## HfZrW2C2N2 in C2/m, No. 12
GGA-PBEsol results
DOS near EF (about ±0.4 eV): 0.421 states/eV per atom

## Au2InSn4 intermetallic in R-3m, No. 166
r²SCAN results
computed band-gap energy: 0.00 eV

## HgGaCl4 in P-1, -2.4% uniaxial strain along [100]
rev-vdW-DF2 results
average volume per atom: 26.7 A^3/atom

## Na3TeF in Pm-3m, +1.5% biaxial strain in the (001) plane
HSE results
density: 3.394 g/cc
nearest-neighbor distance averaged over all atoms: 2.549 Å
smallest first-neighbour distance of sodium: 2.326 Å
maximum first-shell Na–neighbour separation r_max: 2.381 Å
(001) out-of-plane strain: -0.806 %

## K2NaNF6 in Fm-3m
CAM-B3LYP results
computed direct gap Eg,dir: 7.352 eV

## Nb2Mo2S7Se in P3m1, No. 156
r2SCAN+D3(BJ) results
density: 4.979 g/cc
nearest-neighbor distance averaged over all atoms: 2.446 Å
lattice parameter along the a axis: 3.264 Å
c: 24.63 Å
average of the 6 shortest interatomic distances from the Mo site: 2.423 Å

## TiVPtTe6 (titanium vanadium platinum telluride) in Cm, No. 8
r2SCAN+D3(BJ) results
average of the 3 shortest interatomic distances from the Te site: 2.727 Å

## InAlS3 in P63/mmc, +2% biaxial strain in the (10-10) plane
GGA-PBEsol results
remark: doubtful
direction-averaged optical dielectric constant: 7.743
long-wavelength index of refraction (isotropic average): 2.783

## SrGeS2O8 in R-3m, No. 166
r2SCAN0 results
computed direct gap Eg,dir: 6.412 eV

## BaAg2GeSi in I4mm
vdW-DF2 results
average volume per atom: 25.7 A^3/atom

## Cs2YScSe4 (cesium yttrium scandium selenide) in P-3m1, No. 164
DFT-LDA results
computed band-gap energy: 1.45 eV

## delafossite CuGaO2, shear strain of +3.38% between the [1-100] and [0001] directions
PET-MAD-S 1.6 (machine-learned potential) results
strain energy per atom: 1.346 meV atom⁻¹
shear stress component: 1.178 GPa